DFT results

1. 4H-SiC, carbon–silicon divacancy (V<sub>C</sub>–V<sub>Si</sub>), 4H polytype, charge +1, spin 3/2, on the hexagonal site of C and the hexagonal site of Si, about C3v symmetry, nucleus: C with 4 Si at 1.88 to 1.89 Å, 2.91 Å from the atom with the most spin, mean of 6 alike: DD-PBE0 on HSE06 geometries (remark: a state with opposed spins is lower; not HSE06's ground state) isotropic HFCC for ¹³C 6.36 MHz, dipolar ¹³C hyperfine coupling constant T (A∥ = a<sub>iso</sub> + 2T) 1.68 MHz, net spin within the atom's Voronoi cell 0.045 electrons